MnCo2Ni9 (space group #123) by DFT-r2SCAN → N(E) within ~0.4 eV of EF 0.912 states/eV per atom, near-EF spin polarization -68.23 %, maximum spin magnetic moment on a single atom 3.661 Bohr magnetons